{"formula": "ZrSnO4", "sg": "P2/c", "xc": "r2SCANh", "remark": "without LO-TO splitting", "highest zone-center phonon frequency [cm-1]": 765}
{"formula": "vanadium boride V5B6", "sg": "Cmmm", "xc": "linear response in r2SCAN", "electron-phonon coupling λ": 0.24}
{"formula": "erbium gallium telluride Er2GaTe", "sg": "C2/m", "xc": "r2SCAN", "formation energy [eV/atom]": -0.93}
{"formula": "yttrium molybdenum oxide YMoO3", "sg": "Pnma", "xc": "r2SCAN+U", "shear modulus [GPa]": 71, "Young's modulus [GPa]": 190}
{"formula": "AgCoF6", "sg": "P-1", "case": "(010) surface", "xc": "r2SCAN", "surface energy [J/m2]": 0.15}
{"formula": "TaAl2", "sg": "Immm", "xc": "r2SCAN", "calculated band gap [eV]": 0.00}
{"formula": "nickel germanide Ni3Ge4", "sg": "C2/m", "xc": "r2SCAN, harmonic", "top of the phonon spectrum by r2SCAN [cm⁻¹]": 307, "lowest phonon among the waves that double the cell (negative if imaginary) by r2SCAN [cm⁻¹]": 55, "ratio of the lowest phonon gap's upper edge to its lower (1 if there is no gap) by r2SCAN": 1.03, "root-mean-square displacement of Ge along one axis at 0 K by r2SCAN [Å]": 0.0411, "mean frequency of Ge's vibrations by r2SCAN [cm⁻¹]": 161, "mean force constant of Ge by r2SCAN [N/m]": 125}
{"formula": "perovskite LaWN3", "xc": "DD-RSH-CAM with spin-orbit coupling", "calculated excess of the least direct gap over the band gap by DD-RSH-CAM [eV]": 0.26}
{"formula": "GeCl", "sg": "R-3m", "xc": "HSE06", "net magnetic moment [μB/atom]": 0.00}
{"formula": "silver cadmium gallium oxide AgCd2GaO4", "sg": "I-42m", "case": "temperature: 300", "xc": "HSE06", "lattice thermal conductivity along c at 300 K by the Boltzmann equation in HSE06 [W/(m K)]": 2.50}
{"formula": "VFe4Co intermetallic", "sg": "P4/mmm", "case": "(111) surface plane", "xc": "r2SCAN", "work function [eV]": 4.31}
{"formula": "magnesium cadmium telluride MgCd3Te4", "sg": "P-43m", "xc": "r2SCAN+rVV10", "volume [Å³/atom]": 34.3}
{"formula": "Mn4RuAl5 intermetallic", "sg": "P4/m", "xc": "r2SCAN", "shear modulus [GPa]": 75, "Young's modulus [GPa]": 184}
{"formula": "Ta2Co intermetallic", "sg": "I4/mcm", "xc": "the Boltzmann equation for a metal (on r2SCAN's electron-phonon coupling, with PBEsol's spin-orbit correction)", "mean free path of electrons at 300 K [nm]": 2.4, "phonon-limited resistivity at 300 K [μΩ cm]": 63.47, "resistivity at 300 K of a square wire 8 nm wide in r2SCAN, with any correction for spin-orbit coupling [μΩ cm]": 72.7, "Drude lifetime of the electrons at 300 K in r2SCAN, with any correction for spin-orbit coupling [fs]": 7.0, "ratio of the highest to the lowest resistivity by direction in r2SCAN, with any correction for spin-orbit coupling": 1.09, "phonon-limited resistivity at 300 K along the best direction in r2SCAN, with any correction for spin-orbit coupling [μΩ cm]": 61.71}
{"formula": "CaInO(BO3)", "sg": "Pnma", "xc": "HSE06", "calculated band gap [eV]": 4.67}
{"formula": "potassium lithium telluride K2Li2Te5", "sg": "Cmcm", "xc": "r2SCAN+rVV10", "bulk modulus [GPa]": 19}